Computed values

[rev-vdW-DF2] an antiparallel bilayer of WS2 on MoS2 in AbA CbC stacking, sites lettered from the bottom, anions in capitals, strained to a common lattice, doped by two symmetric gates, carriers at 300 K, atoms held fixed, steps are vacuum above minus below, each extrapolated to the plane midway between the outermost atoms (remark: the same calculation in r2SCAN+rVV10 missed its lab check): electrostatic potential step at n_e = 3×10¹³ cm⁻² = 199.8 mV
[LAK on r²SCAN geometries] heavily antimony-doped Si3Ge (P-4m2) with 4.17% silicon-site substitution (1.5×10²¹ cm⁻³), ordered alloy, periodic array of neutral dopants, site beside 2 Si and 2 Ge, at the undoped r2SCAN lattice, site symmetry mm2, no spin-orbit coupling (remark: not checked against measurements; another form is close in energy, and other methods may prefer it): ratio of free-electron concentration to dopant concentration = 1
[rev-vdW-DF2] C2H5(ads) → CH3(ads) + CH2(ads) on mixed-terminated (Al/Ir) IrAl(110) (remark: this method missed its lab check): E_a from the adsorbed reactant = 1.54 eV
[ωB97M-V//ωB97X-D3(BJ)] gaseous Rh(C5Me5)(CO)⁻, anion of: carbonyl(pentamethylcyclopentadienyl)rhodium: spin degeneracy of the electronic ground state = 2
[r²SCAN on PBEsol geometries] orthorhombic hafnium monosilicide [Pnma, No. 62], randomly placed Si atoms on Hf sites, 6.2 per 100 lattice sites, or 12% of the Hf sites (remark: many defects may have changed form on relaxing; not fully relaxed): approximate relative contribution of hafnium to the PDOS at E_F = 80 %, approximate relative contribution of silicon to the PDOS at E_F = 20 %
[detailed balance with unit sticking on r²SCAN+rVV10//rev-vdW-DF2] TaBr3 adspecies on the Al termination of Al3Ta(110) (remark: the same calculation in rev-vdW-DF2 missed its lab check on binding energies): base-10 logarithm of the desorption rate constant in s⁻¹ at 200 °C = -24.0, base-10 logarithm of the desorption rate constant in s⁻¹ at 300 °C = -16.6, base-10 logarithm of the desorption rate constant in s⁻¹ at 400 °C = -11.5
[ωB97X-D3(BJ)] gas-phase reaction CH3C(O)OH + cyclo[NHSiH2NHSiH2] → CH3C(O)OSiH2NHSiH2NH2, second reactant: a molecular model of a silazane ring of two Si; surface modeled: silicon nitride: Hirshfeld partial charge on Si at the reaction center of the product = 0.44 e
[LAK on r²SCAN geometries] amorphous In-Zn oxide (In:Zn = 5:1), O atom (bonded to 4 In; 3.87 Å from the defect) at interstitial H (charge +1; as a hydroxyl; nearest metals In at 2.6 Å, In at 2.7 Å, In at 2.7 Å, In at 2.8 Å and In at 3.0 Å) (remark: such values missed their lab check; a learned potential made the glass): ¹⁷O quadrupole coupling constant (C_Q) = 2.84 MHz
[transition-state theory on optB88-vdW//r²SCAN+rVV10] amorphous SiO2 surface with an OH density of 4.1 nm⁻², reaction O-H* + HfCl4 → O-HfCl3* + HCl at a full inhibitor layer of 2,2,6,6-tetramethyl-3,5-heptanedione (enol) (bound by Hthd + OH* → C11H19O2* + H2O; 1.4 per nm²), less one molecule per cell,, 1.45 nm² cell, gas at 10 Pa (remark: not checked against measurements; one patch of a glass that a learned potential made; the slab has a lower form; with estimated vibrations): activation energy of the reaction from the adsorbed state, from the local Arrhenius slope at 250 °C = 0.43 eV, decadic logarithm of the rate coefficient in s⁻¹ for reaction out of the adsorbed state at 250 °C = 9.0, log10 of the reverse rate constant in s⁻¹ at 250 °C = 12.2, Arrhenius activation energy for desorption of the gaseous product at 250 °C = 0.35 eV, common logarithm of k_des in s⁻¹ for the volatile product at 250 °C = 12.2, log10 of the reactive uptake coefficient at 250 °C = 0.0
[harmonic transition-state theory on RPBE//rev-vdW-DF2] reaction Ti(N(CH3)2)2Cl2* + H* → Ti(N(CH3)2)2Cl* + HCl* on Al-terminated Al3Ti(110): log10 k_fwd (s⁻¹ per site, unit coverages) at 200 °C = -3.2, log10 k_fwd (s⁻¹ per site, unit coverages) at 300 °C = -0.2, log10 k_fwd (s⁻¹ per site, unit coverages) at 400 °C = 1.8, 300 °C reverse rate constant per site at unit coverages, log10(k/s⁻¹) = 4.4
[GGA-PBEsol] Be/Sn co-substituted wurtzite AlN with cation-site fractions of 4.17% Be and 4.17% Sn, stress-free, one quasi-random Al44Be2Sn2N48 cell, single domain (remark: not checked against measurements): 33 component of the piezoelectric stress tensor e = 1.57 C m⁻², 31 component of the piezoelectric stress tensor e = -0.63 C m⁻², 15 component of the piezoelectric stress tensor e = -0.34 C m⁻², effective piezoelectric stress coefficient e31,f of a clamped film = -1.10 C m⁻²
[r2SCAN meta-GGA] B-doped Σ13 (431)[-111] symmetric tilt grain boundary of bcc Mo, interstitial, 3.95 solute atoms per nm² (remark: the solute changed the boundary's structure): smallest distance between an boron atom and any molybdenum atom = 2.27 Å, minimum B-B internuclear distance = 2.73 Å, Bader charge of the B solute = -0.88 e, expansion normal to the boundary relative to the clean boundary = 0.16 Å
[HSE06 hybrid DFT] zinc-blende Ge0.5Si0.5, Au_Ge defect (remark: unreliable, as a larger cell changes the relaxation energy greatly): average vibrational quantum for electron capture by a centre of charge 0 = 33 meV
[transition-state theory with Eckart tunneling on CCSD(T)//ωB97X-D3(BJ)] gas-phase ligand exchange Cu(Me-amd) + BH3 → CuH + BH2N(C(CH3)(NCH3))(CH3), Me-amd: N,N'-dimethylacetamidinate (remark: not checked against measurements; in ωB97M-V at 300 °C it's limited by collisions, so only an upper bound; overstated, as the saddle lies below the reactants; the pair may be trapped as a complex; its basis overbinds saddles with such heavy atoms, so the barrier is probably too low): log10 rate constant (cm3 molecule-1 s-1, 100 °C, high-P limit) = -9.2, log10 rate constant (cm3 molecule-1 s-1, 200 °C, high-P limit) = -9.2, log10 rate constant (cm3 molecule-1 s-1, 300 °C, high-P limit) = -9.1, log10 rate constant (cm3 molecule-1 s-1, 400 °C, high-P limit) = -9.1
[BEEF-vdW on rescaled rev-vdW-DF2 geometries] Si in place of one Ti atom 4.6 Å below the Si/Ti-terminated C54-TiSi2(131) surface, axes a < b < c (remark: the same calculation in rev-vdW-DF2 missed its lab check on pure metals): Si_Ti defect formation energy with chemical potentials from solid Si and solid Ti = 3.85 eV
[LAK on r²SCAN geometries] ZnO (P63mc) with Y on 2.78% of the Zn sites (1.2×10²¹ cm⁻³), periodic array of neutral dopants, at the undoped r2SCAN lattice, no spin-orbit coupling (remark: the same calculation in HSE06 missed its lab check): theoretical E_g(charged) − E_g(neutral) for the undoped host with as many extra electrons in jellium = -0.009 eV, absorption-edge upshift ΔE (undoped host + jellium, same electron concentration n) = 1.313 eV, optical mass of the pristine host at the same free-electron density with compensating jellium = 0.469 m0, unscreened plasma energy E_p of the undoped host with an equal conduction-electron density on a uniform positive background = 1.86 eV